Calculated properties

DFT-r2SCAN predicts that Cl2Sc [Pm] (NM calculation) has an energy of formation of -2.15 eV/atom.

DFT-PBEsol gives Hg4Pd5Sb [P4/mmm] an energy of formation of -0.26 eV/atom.

DFT-r2SCAN predicts that N12Na2Zn [I-42m] has an energy of formation of 0.18 eV/atom.

DFT-r2SCAN gives Hf3GeO8 [P2] an energy of formation of -3.25 eV/atom.

DFT-r2SCAN predicts that Be2CuRu [P4/mmm] has an energy of formation of -0.19 eV/atom.

r²SCAN+rVV10 predicts that AgAlSe4Sn [I-4] has an energy of formation of -0.58 eV/atom.

r²SCAN+rVV10 predicts that BaIn2Br4 [I-42d] has an energy of formation of -1.48 eV/atom.

r²SCAN+rVV10 predicts that wurtzite MgSe [P6_3mc] has an energy of formation of -1.45 eV/atom. Measurements on MgSe (NaCl type (B1), Fm-3m) find a formation enthalpy of -272 kJ/mol, or -1.41 eV/atom (298 K).

DFT-r2SCAN gives B4Fe4Zn [Pmmn] an energy of formation of -0.22 eV/atom.

DFT-r2SCAN gives Pt3CuAl8 [P4/mmm] an energy of formation of -0.78 eV/atom.

DFT-r2SCAN gives AuNa2Sb [Cmcm] an energy of formation of -0.55 eV/atom.

DFT-PBE predicts that As2CaNb2P [P-3m1] has an energy of formation of -0.80 eV/atom.

DFT-r2SCAN predicts that C3Ca3N3Rh [P6_3/m] has an energy of formation of -0.72 eV/atom.

DFT-r2SCAN gives BeRh2Si [Fm-3m] an energy of formation of -0.85 eV/atom.

DFT-r2SCAN predicts that matlockite-type BiClO has an energy of formation of -1.42 eV/atom. Measurements on BiClO (P4/nmm) find a formation enthalpy of -87.3 kcal/mol (298 K).

DFT-r2SCAN gives BaB2C6 [Fmm2] an energy of formation of -0.23 eV/atom.

r²SCAN+rVV10 gives AgO2Rb [Cmcm] an energy of formation of -0.78 eV/atom.

DFT-PBEsol predicts that Mg3PdSr2Zn4 [Pmm2] has an energy of formation of -0.26 eV/atom.

DFT-r2SCAN predicts that MoSnTi [Pnma] has an energy of formation of -0.11 eV/atom.

DFT-r2SCAN gives chalcopyrite AlCuS2 [I-42d] an energy of formation of -0.97 eV/atom.

DFT-r2SCAN predicts that AgLuMgS3 [P3m1] has an energy of formation of -1.53 eV/atom.

r²SCAN+U predicts that CoO6Pb2Ta [Fm-3m] (NM calculation) has an energy of formation of -1.92 eV/atom.

DFT-r2SCAN gives AuGaSe4Si [I-4] an energy of formation of -0.44 eV/atom.

DFT-r2SCAN gives Li2O6TiW [R3] an energy of formation of -2.67 eV/atom.

DFT-PBEsol predicts that O4SmV [I4_1/a] has an energy of formation of -3.04 eV/atom.

DFT-r2SCAN predicts that BaN2 [Immm] has an energy of formation of -0.54 eV/atom. In experiments on BaN2 (C2/c), the formation enthalpy is -172 kJ/mol.

r²SCAN+rVV10 predicts that O10P2TiW [P1] has an energy of formation of -2.60 eV/atom.

DFT-r2SCAN predicts that CuLi3Zn5 [P-3m1] has an energy of formation of -0.17 eV/atom.

DFT-r2SCAN gives Pd2Tl [P6_3/mmc] an energy of formation of -0.22 eV/atom.

r²SCAN+rVV10 gives 6H hexagonal perovskite Cl3MgRb an energy of formation of -2.31 eV/atom.

DFT-PBEsol gives Cd2La3Sr [P4/mmm] an energy of formation of -0.21 eV/atom.

DFT-r2SCAN predicts that GaO6RhZn3 [R3m] has an energy of formation of -1.57 eV/atom.